Relaxed structures from a DFT study of Zn on Si's site near the interface of amorphous SiO2 on amorphous InGaZnO4

They can include metastable forms and reference structures, such as a clean host or a free molecule. Learned potentials proposed many of the starting structures, and made any amorphous part.

A periodic cell (Ga20In20O150Si34Zn21, charge +1, net moment 1 μB), relaxed in r2SCAN:
245
Lattice="11 0 0 0 11 0 0 0 26.3236" pbc="T T T"
O 6.923 4.551 0.053
Si 9.353 10.088 0.089
O 4.794 10.309 0.051
O 7.66 9.983 0.183
O 9.821 0.555 0.42
O 6.778 1.9 0.505
O 1.56 7.499 0.543
Zn 8.899 2.15 0.593
O 4.68 3.75 0.597
Zn 0.467 5.798 0.583
O 2.181 2.524 0.74
Ga 6.315 0.156 0.755
O 2.151 10.449 0.834
In 5.429 5.815 0.938
O 9.562 6.045 0.981
O 6.663 7.492 1.157
O 10.03 9.047 1.165
In 8.654 7.591 1.896
Ga 0.925 8.735 1.914
Zn 3.023 3.894 1.982
In 1.917 1.018 2.207
O 9.095 3.229 2.179
O 1.082 4.749 2.204
O 6.057 10.776 2.515
O 4.321 5.419 2.688
Zn 4.616 9.385 2.72
Ga 10.725 3.62 2.879
O 2.722 8.469 2.855
O 10.961 7.492 3.097
O 0.743 10.264 3.149
O 6.025 2.848 3.199
O 0.497 2.037 3.378
Zn 7.878 2.47 3.419
O 3.517 10.943 3.367
O 3.173 2.557 3.457
O 8.17 8.552 3.681
Ga 5.563 4.519 3.798
Zn 3.677 6.999 3.755
O 7.028 5.631 3.912
Zn 0.812 5.925 3.897
Zn 7.414 10.291 3.877
In 5.046 1.214 4.029
O 8.56 0.84 4.231
Ga 2.247 9.849 4.171
O 5.146 8.229 4.284
O 10.382 4.53 4.519
In 10.642 0.62 4.674
In 9.959 8.181 4.801
O 2.421 6.145 4.942
Zn 6.843 7.407 4.87
Ga 2.553 2.217 5.167
O 6.186 10.907 5.31
O 1.746 0.573 5.431
In 8.418 4.931 5.358
O 4.778 4.599 5.464
O 7.28 3.169 5.634
O 2.65 9.017 5.727
O 10.56 9.849 5.777
O 4.252 1.893 5.94
O 8.591 6.949 5.862
Zn 5.04 9.319 5.986
O 0.187 7 6.112
O 10.077 1.87 6.329
O 1.87 3.556 6.299
Ga 3.162 4.99 6.284
In 7.896 1.235 6.359
Zn 10.864 3.658 6.351
Ga 1.89 7.526 6.511
Ga 5.644 3.517 6.746
O 6.223 7.958 6.963
O 9.421 4.77 7.303
In 2.006 10.49 7.27
O 3.013 6.393 7.449
Ga 9.987 6.624 7.507
O 8.175 10.532 7.518
O 4.252 10.161 7.586
Ga 4.516 0.981 7.667
O 6.137 1.846 7.663
O 6.553 4.901 7.742
Zn 10.041 9.832 7.653
O 3.996 3.906 7.894
Ga 7.521 8.852 7.904
O 1.555 8.619 8.185
O 2.76 1.261 8.281
Zn 10.344 1.658 8.338
O 9.21 8.125 8.295
Ga 2.375 3.054 8.416
Zn 5.662 6.628 8.361
O 0.325 0.008 8.473
O 8.482 2.229 8.533
Ga 7.971 4.038 8.608
O 0.539 3.252 8.735
O 0.342 6.152 8.785
In 2.266 6.956 9.393
Ga 6.834 1.471 9.468
O 4.337 7.646 9.479
O 6.835 9.114 9.616
O 5.052 0.71 9.738
Ga 10.773 4.667 9.677
In 4.756 9.618 9.745
Zn 4.829 4.132 9.78
O 8.935 4.909 9.949
O 6.596 3.292 10.019
Zn 0.892 9.619 9.958
O 3.107 3.064 10.23
O 6.289 6.155 10.413
O 3.494 5.572 10.552
O 2.815 10.093 10.716
In 3.059 1.115 10.809
O 10.251 10.296 10.802
In 8.325 9.587 10.946
O 7.671 0.74 10.977
O 1.373 8.004 11.098
Ga 7.932 5.909 11.188
O 0.562 4.988 11.316
Ga 4.769 6.771 11.273
O 9.819 2.583 11.422
Zn 2.417 4.284 11.545
Ga 10.479 0.884 11.715
O 8.957 7.353 11.675
In 7.808 2.755 11.825
O 1.215 1.486 11.875
O 4.767 8.533 12.019
In 0.148 6.898 12.357
O 5.718 2.603 12.493
O 7.606 4.726 12.575
Zn 10.782 3.808 12.667
In 2.683 8.944 12.688
O 3.589 1.064 12.927
O 7.546 9.474 12.889
O 4.536 5.785 13.043
O 9.9 0.063 13.363
O 2.401 4.225 13.441
O 2.17 6.925 13.437
Si 5.037 1.471 13.487
Ga 5.734 9.154 13.549
O 10.261 5.49 13.64
Zn 8.516 7.896 13.586
O 5.891 0.136 13.72
Zn 7.886 0.246 13.675
O 10.43 8.416 13.69
In 5.956 4.408 13.827
O 1.354 10.262 13.767
In 1.734 1.557 13.922
Si 3.081 5.643 13.889
O 8.203 2.143 13.977
Si 10.805 9.919 14.132
O 10.874 2.615 14.171
O 6.6 7.691 14.4
O 4.026 9.158 14.475
O 5.041 2.628 14.646
Si 9.45 2.557 14.964
Si 9.789 5.478 15.186
O 8.656 6.663 15.379
O 9.138 4.044 15.533
O 3.51 5.595 15.456
O 6.409 5.247 15.573
Si 7.006 6.71 15.644
O 10.396 10.075 15.702
O 2.27 1.821 15.82
O 0.043 5.786 16.134
Si 4.001 9.516 16.077
O 9.619 1.546 16.205
O 5.37 10.349 16.275
O 7.892 10.64 16.413
O 2.697 10.337 16.533
Si 9.467 0.002 16.648
O 4.377 3.6 17.025
Si 3.628 5.025 16.979
O 4.137 8.247 17.047
Si 2.463 0.862 17.081
O 6.244 1.64 17.128
O 6.65 7.38 17.063
Si 6.499 0.04 17.176
O 2.102 4.892 17.525
Si 0.639 5.57 17.611
Si 4.963 2.355 17.863
Si 5.241 7.406 17.887
O 3.772 1.263 17.957
O 4.537 5.959 17.953
O 1.213 0.914 18.096
O 9.86 10.821 18.193
O 0.745 7.039 18.281
O 10.614 4.675 18.494
O 6.473 10.517 18.704
Si 10.891 0.792 18.998
O 10.122 2.196 19.186
O 5.538 2.736 19.32
O 5.68 8.076 19.302
Si 10.396 3.673 19.742
Si 1.141 7.474 19.772
O 2.664 8.028 19.793
Si 5.849 9.6 19.881
O 3.049 4.562 20.177
O 0.17 8.635 20.327
O 4.336 10.008 20.309
O 0.245 0.231 20.462
Zn 4.826 3.867 20.536
O 0.751 3.611 20.636
O 9.171 4.152 20.71
O 4.907 5.721 20.806
O 1.021 6.212 20.78
Si 3.326 8.934 20.969
Si 1.73 4.799 21.101
O 6.711 9.745 21.234
Si 0.582 9.888 21.278
O 2.147 9.772 21.677
O 4.046 7.927 22.032
O 4.928 3.099 22.233
Si 4.93 6.578 22.177
Si 8.85 3.959 22.287
O 6.492 6.922 22.375
O 7.574 3.004 22.516
O 2.026 4.755 22.673
O 10.796 9.852 22.665
O 6.077 0.82 22.847
O 8.904 8.024 22.847
Si 6.747 10.349 22.759
Si 6.143 2.417 23.038
O 10.2 3.428 23.002
O 8.542 5.392 23.05
O 8.323 10.595 23.081
Si 7.848 6.871 23.221
O 4.412 5.658 23.431
Si 9.431 9.473 23.392
O 6.102 9.341 23.826
Si 2.963 5.082 23.933
O 5.887 2.819 24.596
Si 10.598 3.438 24.58
O 0.772 2.359 24.828
O 3.004 3.71 24.805
O 2.356 6.346 24.767
O 7.552 6.915 24.827
O 9.716 9.427 24.976
O 3.025 0.935 25.142
O 2.851 9.094 25.096
O 10.925 4.93 25.175
O 9.157 3.166 25.319
Si 2.279 2.38 25.443
In 8.722 5.271 25.621
In 6.194 8.47 25.647
Si 2.762 7.586 25.734
Si 3.186 10.486 25.907
Si 6.004 3.205 26.159
O 4.316 7.291 26.216

A periodic cell (Ga20In20O150Si34Zn21, charge +1, net moment 1 μB), relaxed in r2SCAN:
245
Lattice="11 0 0 0 11 0 0 0 26.3236" pbc="T T T"
O 4.798 10.321 0.037
O 6.922 4.563 0.052
Si 9.353 10.097 0.084
O 7.661 9.992 0.177
O 9.822 0.564 0.413
O 6.779 1.91 0.505
O 1.559 7.511 0.536
Zn 8.901 2.16 0.592
O 4.679 3.76 0.597
Zn 0.464 5.81 0.581
O 2.18 2.539 0.738
Ga 6.316 0.165 0.751
O 2.158 10.465 0.83
In 5.425 5.827 0.936
O 9.559 6.057 0.976
O 6.658 7.504 1.153
O 10.028 9.057 1.163
In 8.649 7.601 1.892
Ga 0.921 8.741 1.912
Zn 3.016 3.907 1.983
In 1.915 1.03 2.203
O 9.088 3.241 2.177
O 1.075 4.761 2.203
O 6.052 10.784 2.51
O 4.314 5.43 2.685
Zn 4.612 9.393 2.722
Ga 10.718 3.631 2.876
O 2.718 8.478 2.852
O 10.957 7.5 3.094
O 0.738 10.273 3.144
O 6.016 2.858 3.195
O 0.488 2.045 3.37
Zn 7.87 2.482 3.418
O 3.513 10.953 3.365
O 3.163 2.566 3.455
O 8.164 8.561 3.677
Ga 5.556 4.528 3.796
Zn 3.67 7.009 3.756
O 7.02 5.641 3.913
Zn 0.804 5.933 3.9
Zn 7.41 10.301 3.872
In 5.041 1.224 4.028
O 8.554 0.851 4.227
Ga 2.241 9.861 4.167
O 5.14 8.238 4.286
O 10.375 4.538 4.518
In 10.636 0.631 4.669
In 9.953 8.192 4.796
O 2.416 6.153 4.941
Zn 6.839 7.416 4.871
Ga 2.544 2.226 5.165
O 6.183 10.915 5.305
O 1.736 0.581 5.425
In 8.411 4.938 5.357
O 4.769 4.606 5.462
O 7.273 3.176 5.628
O 2.635 9.027 5.724
O 10.538 9.864 5.776
O 4.242 1.901 5.936
O 8.588 6.957 5.858
Zn 5.039 9.33 5.985
O 0.182 7.013 6.105
O 10.074 1.873 6.332
O 1.861 3.566 6.298
Zn 10.856 3.662 6.349
Ga 3.154 4.998 6.285
In 7.893 1.241 6.355
Ga 1.885 7.535 6.511
Ga 5.633 3.522 6.742
O 6.219 7.966 6.966
O 9.418 4.78 7.302
In 1.987 10.498 7.268
O 3.013 6.404 7.448
Ga 9.977 6.637 7.496
O 8.15 10.546 7.538
O 6.122 1.849 7.646
O 4.241 10.164 7.58
Ga 4.497 0.985 7.665
O 6.546 4.908 7.734
Zn 10.021 9.845 7.651
O 3.988 3.915 7.896
Ga 7.509 8.857 7.921
O 1.55 8.629 8.184
O 2.74 1.268 8.264
Zn 5.643 6.627 8.35
O 9.203 8.135 8.291
Zn 10.334 1.666 8.351
Ga 2.369 3.058 8.417
O 0.307 0.01 8.482
O 8.47 2.239 8.516
Ga 7.957 4.045 8.607
O 0.533 3.261 8.742
O 0.339 6.169 8.773
Ga 6.815 1.471 9.435
In 2.261 6.973 9.392
O 4.337 7.643 9.482
O 6.829 9.104 9.637
O 5.027 0.718 9.72
Ga 10.761 4.688 9.657
In 4.747 9.622 9.739
Zn 4.818 4.136 9.791
O 8.926 4.915 9.942
O 6.583 3.287 10.008
Zn 0.882 9.634 9.971
O 3.104 3.065 10.231
O 6.268 6.122 10.427
O 3.459 5.581 10.565
O 2.812 10.102 10.714
In 3.056 1.119 10.84
O 10.265 10.322 10.85
O 7.623 0.725 10.937
In 8.322 9.628 10.959
O 1.366 8.007 11.099
Ga 7.922 5.903 11.191
O 0.516 4.995 11.323
Ga 4.754 6.762 11.278
O 9.783 2.543 11.417
Zn 2.349 4.289 11.511
O 8.941 7.353 11.676
Ga 10.528 0.89 11.8
In 7.773 2.7 11.815
O 1.234 1.573 11.91
O 4.755 8.518 12.024
In 0.13 6.921 12.363
O 5.713 2.609 12.503
Zn 10.587 3.861 12.623
O 7.64 4.69 12.566
In 2.674 8.933 12.697
O 7.546 9.495 12.904
O 3.583 1.101 12.956
O 4.542 5.733 13.043
O 9.905 0.074 13.415
O 2.43 4.146 13.436
O 2.17 6.853 13.412
Si 5.043 1.476 13.504
Ga 5.734 9.15 13.542
Zn 8.511 7.906 13.585
O 5.89 0.14 13.728
O 10.221 5.525 13.654
O 10.407 8.418 13.71
O 1.366 10.212 13.722
Zn 7.897 0.224 13.792
In 6.002 4.396 13.838
In 1.834 1.961 13.912
Si 3.095 5.596 13.885
O 8.187 2.144 14.002
O 10.838 2.696 14.147
Si 10.839 9.918 14.142
O 6.606 7.671 14.372
O 4.042 9.138 14.479
O 5.038 2.636 14.663
Si 9.439 2.58 14.974
Si 9.77 5.494 15.208
O 8.649 6.68 15.429
O 3.496 5.55 15.454
O 9.108 4.062 15.552
O 6.401 5.256 15.585
Si 6.996 6.722 15.647
O 10.435 10.076 15.72
O 2.236 1.915 15.858
O 0.048 5.777 16.133
Si 4.001 9.544 16.068
O 9.656 1.562 16.201
O 5.388 10.353 16.266
O 7.911 10.673 16.37
O 2.705 10.401 16.473
Si 9.496 0.014 16.638
Si 3.623 5.021 16.993
O 6.609 7.421 17.041
Si 2.455 0.902 17.069
O 6.251 1.644 17.137
O 4.397 3.614 17.064
O 4.1 8.297 17.073
Si 6.517 0.045 17.163
O 2.096 4.885 17.534
Si 0.639 5.575 17.614
Si 4.971 2.353 17.884
O 4.513 5.991 17.944
Si 5.212 7.439 17.884
O 3.771 1.272 17.954
O 1.212 0.908 18.096
O 9.848 10.837 18.194
O 0.757 7.049 18.27
O 10.605 4.693 18.5
O 6.504 10.508 18.686
Si 10.888 0.8 18.998
O 10.124 2.208 19.183
O 5.552 2.709 19.346
O 5.677 8.087 19.301
Si 10.392 3.685 19.744
Si 1.16 7.486 19.759
O 2.678 8.052 19.775
Si 5.863 9.611 19.873
O 3.052 4.516 20.173
O 0.183 8.64 20.321
O 4.353 10.029 20.303
O 0.236 0.237 20.462
Zn 4.84 3.871 20.541
O 0.743 3.623 20.64
O 9.163 4.16 20.71
O 4.909 5.728 20.789
O 1.054 6.221 20.763
Si 3.34 8.953 20.956
Si 1.743 4.8 21.093
O 6.728 9.758 21.223
Si 0.59 9.894 21.272
O 2.158 9.79 21.663
O 4.053 7.94 22.019
O 4.925 3.09 22.241
Si 4.932 6.583 22.156
Si 8.851 3.97 22.288
O 6.494 6.93 22.364
O 7.574 3.013 22.52
O 2.026 4.764 22.668
O 10.809 9.847 22.663
O 6.086 0.824 22.846
O 8.905 8.03 22.844
Si 6.761 10.354 22.751
Si 6.151 2.418 23.047
O 10.2 3.439 23.002
O 8.54 5.401 23.051
O 8.337 10.604 23.073
Si 7.844 6.881 23.216
O 4.413 5.665 23.416
Si 9.44 9.477 23.387
O 6.116 9.345 23.816
Si 2.964 5.097 23.925
O 5.887 2.827 24.598
Si 10.599 3.451 24.579
O 0.775 2.373 24.825
O 3.006 3.728 24.804
O 2.358 6.364 24.755
O 7.547 6.924 24.822
O 9.719 9.434 24.972
O 3.028 0.952 25.138
O 2.85 9.11 25.091
O 10.925 4.944 25.172
O 9.158 3.178 25.318
Si 2.281 2.396 25.44
In 8.72 5.283 25.616
In 6.192 8.48 25.641
Si 2.761 7.6 25.727
Si 3.189 10.502 25.901
Si 6.005 3.216 26.163
O 4.313 7.303 26.211

A periodic cell (Ga20In20O150Si34Zn21, charge +2), relaxed in r2SCAN:
245
Lattice="11 0 0 0 11 0 0 0 26.3236" pbc="T T T"
O 6.921 4.544 0.057
Si 9.32 10.077 0.092
O 4.766 10.292 0.074
O 7.632 9.964 0.188
O 9.787 0.547 0.433
O 6.782 1.893 0.541
O 1.533 7.499 0.517
Zn 8.887 2.157 0.602
O 4.683 3.733 0.603
Zn 0.428 5.816 0.606
Ga 6.3 0.149 0.754
O 2.196 2.53 0.755
O 2.116 10.438 0.829
In 5.39 5.804 0.891
O 9.51 6.06 0.973
O 6.582 7.511 1.155
O 9.997 9.05 1.184
In 8.573 7.605 1.862
Ga 0.92 8.741 1.887
Zn 3.022 3.891 1.989
In 1.915 1.016 2.204
O 9.081 3.217 2.203
O 1.064 4.748 2.209
O 6.054 10.773 2.52
O 4.313 5.419 2.678
Zn 4.62 9.373 2.688
O 2.742 8.463 2.837
Ga 10.716 3.619 2.888
O 10.996 7.492 3.09
O 6.013 2.853 3.204
O 0.742 10.253 3.151
O 0.478 2.025 3.364
O 3.516 10.936 3.356
O 3.158 2.55 3.468
Zn 7.863 2.482 3.458
Zn 3.679 6.992 3.744
O 8.157 8.55 3.676
Ga 5.556 4.529 3.79
O 7.019 5.641 3.937
Zn 0.823 5.918 3.886
Zn 7.411 10.291 3.872
In 5.035 1.214 4.02
Ga 2.255 9.83 4.151
O 8.555 0.837 4.253
O 5.149 8.227 4.293
O 10.377 4.528 4.53
In 10.65 0.609 4.663
In 9.966 8.176 4.766
Zn 6.843 7.411 4.892
O 2.422 6.152 4.95
Ga 2.556 2.213 5.184
O 6.187 10.898 5.303
O 1.74 0.569 5.432
In 8.411 4.936 5.38
O 4.77 4.588 5.46
O 7.295 3.155 5.615
O 2.644 9.017 5.723
O 10.525 9.848 5.768
O 4.256 1.882 5.942
O 8.592 6.963 5.856
Zn 5.035 9.318 5.982
O 0.18 7.021 6.113
O 10.104 1.857 6.344
O 1.873 3.558 6.309
Zn 10.873 3.666 6.347
Ga 3.166 4.986 6.296
In 7.903 1.23 6.367
Ga 1.896 7.513 6.486
Ga 5.644 3.513 6.74
O 6.232 7.953 6.958
O 9.442 4.78 7.307
In 2.016 10.49 7.265
O 3.015 6.403 7.449
Ga 9.993 6.636 7.511
O 6.141 1.835 7.638
Zn 10.023 9.832 7.632
O 4.262 10.147 7.577
O 8.153 10.538 7.553
Ga 4.514 0.971 7.679
O 6.579 4.914 7.692
O 4.008 3.912 7.909
Ga 7.513 8.846 7.93
O 1.552 8.643 8.199
O 2.75 1.256 8.26
O 9.215 8.134 8.301
Zn 10.352 1.67 8.352
Ga 2.391 3.047 8.438
Zn 5.648 6.604 8.358
O 0.303 0.002 8.485
O 8.502 2.236 8.491
Ga 7.959 4.041 8.615
O 0.551 3.251 8.76
O 0.353 6.163 8.78
Ga 6.835 1.453 9.42
In 2.27 6.967 9.391
O 4.345 7.623 9.481
O 6.841 9.065 9.647
O 5.05 0.694 9.71
Ga 10.758 4.684 9.656
Zn 4.847 4.121 9.829
In 4.759 9.598 9.77
O 8.926 4.923 9.944
O 6.628 3.277 9.958
Zn 0.893 9.626 9.955
O 3.133 3.055 10.244
O 6.232 6.058 10.433
O 3.428 5.58 10.579
O 2.808 10.108 10.712
O 10.303 10.323 10.845
O 7.682 0.687 10.889
In 3.1 1.121 10.906
In 8.362 9.57 10.955
O 1.339 8.016 11.084
Ga 7.889 5.859 11.219
O 0.495 4.981 11.333
Ga 4.742 6.73 11.315
O 9.761 2.525 11.414
Zn 2.333 4.271 11.513
O 8.902 7.335 11.679
Ga 10.556 0.894 11.824
In 7.737 2.675 11.831
O 1.247 1.608 11.931
O 4.743 8.514 12.013
O 5.706 2.514 12.383
In 0.124 6.915 12.373
Zn 10.549 3.856 12.619
O 7.6 4.658 12.596
In 2.665 8.945 12.705
O 7.55 9.488 12.894
O 3.575 1.081 12.998
O 4.537 5.71 13.053
O 9.866 0.053 13.387
O 2.411 4.162 13.442
O 2.164 6.862 13.385
Si 5.054 1.514 13.519
Ga 5.707 9.18 13.534
Zn 8.471 7.887 13.599
O 5.892 0.131 13.691
O 10.214 5.514 13.655
O 10.366 8.404 13.697
O 1.321 10.191 13.7
Zn 7.871 0.211 13.818
In 5.929 4.246 13.877
Si 3.089 5.609 13.889
In 1.875 2.024 13.95
O 8.169 2.124 14.015
O 10.81 2.683 14.115
Si 10.802 9.903 14.134
O 6.567 7.693 14.35
O 4.021 9.164 14.474
O 4.988 2.562 14.733
Si 9.428 2.575 14.974
Si 9.729 5.491 15.205
O 8.591 6.671 15.381
O 9.08 4.054 15.543
O 3.45 5.587 15.463
O 6.342 5.259 15.551
Si 6.934 6.718 15.619
O 10.376 10.064 15.702
O 2.039 1.97 15.931
Si 3.975 9.61 16.056
O 9.671 1.565 16.2
O 10.973 5.801 16.158
O 5.349 10.44 16.249
O 7.868 10.736 16.336
O 2.667 10.463 16.42
Si 9.461 0.021 16.628
Si 3.569 5.065 17.008
O 6.558 7.426 17.012
Si 2.384 0.929 17.09
O 4.356 3.676 17.108
O 4.085 8.377 17.077
Si 6.485 0.097 17.166
O 6.231 1.7 17.217
O 2.043 4.927 17.536
Si 0.583 5.598 17.634
O 3.722 1.309 17.93
Si 4.912 2.402 17.906
Si 5.175 7.484 17.878
O 4.437 6.057 17.959
O 1.186 0.845 18.165
O 9.794 10.82 18.181
O 0.711 7.077 18.278
O 10.576 4.686 18.526
O 6.503 10.507 18.666
Si 10.833 0.754 19.024
O 10.089 2.179 19.2
O 5.665 8.103 19.301
O 5.465 2.739 19.389
O 2.689 8.14 19.729
Si 10.342 3.662 19.753
Si 1.222 7.455 19.754
Si 5.865 9.63 19.87
O 2.952 3.954 20.056
O 4.365 10.077 20.305
O 0.206 8.502 20.448
O 0.131 0.134 20.472
Zn 4.735 3.925 20.545
O 1.311 6.107 20.632
O 0.656 3.585 20.702
O 9.131 4.15 20.734
O 4.641 5.727 20.828
Si 3.342 9.003 20.945
Si 1.839 4.64 21.016
O 6.738 9.763 21.216
Si 0.569 9.831 21.31
O 2.151 9.819 21.664
O 4.068 7.984 21.998
O 5.129 3.282 22.234
Si 4.895 6.593 22.16
Si 8.878 3.958 22.323
O 6.478 6.892 22.307
O 7.694 2.918 22.615
O 2.156 4.681 22.591
O 10.802 9.809 22.71
Si 6.74 10.37 22.742
O 6.061 0.84 22.811
O 8.868 8.015 22.857
Si 6.203 2.43 23.047
O 10.254 3.49 23.029
O 8.513 5.383 23.09
O 8.316 10.595 23.096
Si 7.798 6.867 23.205
Si 9.411 9.457 23.402
O 4.422 5.731 23.475
O 6.077 9.36 23.802
Si 2.976 5.09 23.904
O 5.905 2.768 24.619
Si 10.617 3.457 24.608
O 2.3 6.353 24.702
O 3.007 3.738 24.82
O 7.477 6.914 24.811
O 0.784 2.374 24.859
O 9.686 9.406 24.991
O 2.826 9.099 25.082
O 3.026 0.942 25.161
O 10.916 4.952 25.207
O 9.175 3.171 25.342
Si 2.297 2.398 25.454
In 8.697 5.285 25.586
In 6.133 8.472 25.614
Si 2.72 7.576 25.687
Si 3.161 10.482 25.905
Si 6.012 3.189 26.168
O 4.27 7.27 26.174

A periodic cell (Ga20In20O150Si34Zn21), relaxed in r2SCAN:
245
Lattice="11 0 0 0 11 0 0 0 26.3236" pbc="T T T"
O 9.751 0.467 0.002
O 7.586 9.913 0.109
O 6.997 4.522 0.21
Zn 8.961 2.06 0.522
O 4.714 3.715 0.523
O 6.823 1.855 0.592
Zn 0.414 5.859 0.609
O 1.482 7.596 0.62
Ga 6.307 0.114 0.752
O 2.213 2.568 0.828
In 5.392 5.783 0.889
O 9.505 6.125 0.911
O 2.198 10.527 0.879
O 6.659 7.442 1.04
O 9.953 9.101 1.167
In 8.591 7.614 1.898
Ga 0.849 8.761 1.983
O 9.147 3.128 2.115
Zn 2.97 3.948 2.062
O 1.039 4.793 2.22
In 1.975 1.051 2.275
O 6.037 10.732 2.508
O 4.304 5.405 2.666
Zn 4.585 9.381 2.767
Ga 10.717 3.617 2.882
O 2.683 8.485 2.9
O 10.89 7.502 3.111
O 6.016 2.85 3.183
O 0.728 10.289 3.162
O 0.51 2.051 3.401
Zn 7.872 2.463 3.355
O 3.522 10.949 3.425
O 3.177 2.576 3.501
O 8.121 8.547 3.69
Ga 5.557 4.519 3.796
Zn 3.644 6.992 3.757
O 7.015 5.635 3.919
Zn 0.753 5.943 3.949
Zn 7.398 10.298 3.891
In 5.059 1.226 4.06
O 8.554 0.846 4.217
Ga 2.225 9.866 4.212
O 5.119 8.205 4.296
O 10.331 4.529 4.507
In 10.635 0.631 4.682
In 9.907 8.188 4.825
O 2.402 6.129 4.937
Zn 6.812 7.396 4.905
Ga 2.558 2.215 5.213
O 6.173 10.895 5.311
O 1.744 0.566 5.441
In 8.377 4.931 5.403
O 4.764 4.597 5.458
O 7.259 3.159 5.608
O 2.649 9.016 5.751
O 10.574 9.846 5.766
O 8.571 6.951 5.879
O 4.26 1.898 5.958
Zn 5.022 9.314 6
O 0.18 7.003 6.102
O 10.098 1.873 6.326
O 1.862 3.568 6.305
Zn 10.865 3.664 6.346
Ga 3.154 4.993 6.292
In 7.919 1.26 6.366
Ga 1.875 7.536 6.538
Ga 5.635 3.521 6.754
O 6.223 7.957 6.958
O 9.452 4.778 7.301
In 2.015 10.493 7.3
O 3.002 6.396 7.45
Ga 10.006 6.623 7.524
O 8.191 10.514 7.461
O 6.142 1.837 7.64
Zn 10.057 9.835 7.646
O 4.253 10.154 7.602
Ga 4.516 0.974 7.703
O 6.605 4.93 7.665
O 4.009 3.918 7.912
Ga 7.53 8.849 7.891
O 2.752 1.275 8.243
O 1.555 8.622 8.199
O 9.227 8.132 8.289
Zn 10.359 1.67 8.368
Zn 5.699 6.615 8.38
O 0.319 0.006 8.485
O 8.498 2.241 8.47
Ga 2.396 3.052 8.46
Ga 7.973 4.048 8.615
O 0.561 3.256 8.763
O 0.373 6.159 8.783
Ga 6.832 1.487 9.425
In 2.3 6.966 9.412
O 4.367 7.633 9.477
O 6.869 9.114 9.605
O 5.045 0.72 9.714
Ga 10.795 4.684 9.681
Zn 4.843 4.105 9.848
In 4.786 9.611 9.773
O 6.633 3.325 9.93
O 8.962 4.918 9.942
Zn 0.929 9.656 10.001
O 3.132 3.056 10.257
O 6.328 6.145 10.418
O 3.507 5.568 10.587
O 2.852 10.126 10.739
O 7.697 0.72 10.857
In 8.389 9.659 10.897
O 10.341 10.347 10.9
In 3.143 1.138 10.964
O 1.405 8.014 11.094
Ga 7.962 5.883 11.229
O 0.565 4.997 11.335
Ga 4.813 6.744 11.302
O 9.795 2.534 11.427
Zn 2.389 4.284 11.556
O 9.006 7.336 11.674
In 7.765 2.692 11.806
Ga 10.599 0.917 11.865
O 1.293 1.628 11.982
O 4.822 8.531 11.985
O 5.735 2.523 12.325
In 0.168 6.942 12.373
Zn 10.596 3.864 12.614
O 7.633 4.673 12.584
In 2.732 8.95 12.703
O 7.623 9.517 12.828
O 3.621 1.11 13.043
O 4.615 5.746 13.058
O 2.227 6.883 13.384
O 9.957 0.087 13.466
Si 5.128 1.551 13.502
O 2.501 4.187 13.488
Ga 5.819 9.206 13.488
O 10.245 5.535 13.637
Zn 8.565 7.944 13.562
O 5.958 0.156 13.657
Zn 7.939 0.25 13.738
O 1.409 10.19 13.736
O 10.448 8.427 13.759
In 5.994 4.245 13.9
Si 3.17 5.652 13.891
In 1.926 2.034 14.009
O 8.233 2.159 14.004
O 10.88 2.724 14.143
Si 10.892 9.928 14.193
O 6.72 7.771 14.395
O 4.139 9.134 14.43
O 5.081 2.562 14.736
Si 9.484 2.6 14.973
Si 9.821 5.498 15.197
O 6.42 5.33 15.538
O 3.518 5.701 15.47
O 8.727 6.689 15.464
O 9.143 4.08 15.553
Si 7.071 6.761 15.636
O 10.506 10.114 15.78
O 1.912 1.846 16.003
Si 4.114 9.566 16.004
O 0.153 5.728 16.073
O 9.696 1.605 16.217
O 5.481 10.397 16.225
O 2.794 10.393 16.362
O 7.991 10.686 16.473
Si 9.566 0.072 16.688
O 4.42 3.686 16.929
Si 3.725 5.113 16.973
O 4.206 8.323 17.017
Si 2.487 0.822 17.077
O 6.36 1.71 17.145
O 6.712 7.452 17.055
Si 6.566 0.111 17.166
O 2.228 4.994 17.607
Si 0.755 5.648 17.556
Si 5.017 2.439 17.748
O 3.86 1.297 17.785
Si 5.302 7.487 17.86
O 4.614 6.038 17.972
O 0.82 7.168 18.111
O 1.475 0.556 18.323
O 9.934 10.975 18.254
O 10.78 4.809 18.53
O 6.453 10.574 18.695
Si 0.083 0.76 19.093
O 10.688 2.308 19.194
O 5.363 2.894 19.233
O 5.667 8.14 19.307
Si 1.213 7.638 19.585
O 2.7 8.271 19.6
Si 10.869 3.783 19.767
Si 5.846 9.664 19.876
O 0.158 8.715 20.148
O 4.36 10.103 20.399
O 1.375 3.891 20.463
O 0.166 0.24 20.627
Zn 4.259 2.861 20.592
O 9.602 4.11 20.745
O 1.225 6.423 20.658
Si 3.311 8.989 20.923
O 3.702 5.42 21.016
Si 2.065 5.168 21.208
O 6.745 9.791 21.204
Si 0.508 9.813 21.292
O 2.081 9.707 21.695
O 3.998 7.864 21.883
Si 4.596 6.365 22.078
O 6.233 6.471 22.055
Si 9.047 3.903 22.246
O 5.364 3.408 22.283
O 3.952 2.846 22.393
O 7.83 2.853 22.453
O 10.663 9.515 22.617
O 8.534 7.908 22.693
Si 6.714 10.342 22.743
O 6.111 0.858 22.826
O 1.814 5.018 22.79
O 8.498 5.31 22.905
Si 7.552 6.652 23.005
Si 6.402 2.417 23.097
O 10.355 3.444 23.061
O 8.286 10.5 23.142
Si 9.261 9.229 23.334
O 4.251 5.735 23.544
O 5.981 9.31 23.731
Si 2.803 5.174 24.05
O 6.164 2.802 24.645
O 7.224 6.702 24.614
Si 10.602 3.47 24.659
O 2.871 3.801 24.895
O 2.232 6.419 24.921
O 9.533 9.066 24.927
O 0.723 2.365 25.003
O 2.794 9.156 25.136
O 3.016 1.008 25.173
O 10.896 4.974 25.22
O 9.122 3.214 25.308
Si 2.257 2.427 25.532
In 8.652 5.324 25.57
In 6.11 8.43 25.559
Si 2.693 7.673 25.827
Si 3.183 10.552 25.924
Si 6.107 3.178 26.22
O 4.244 7.345 26.29
Si 9.272 9.971 26.274
O 4.796 10.338 26.308
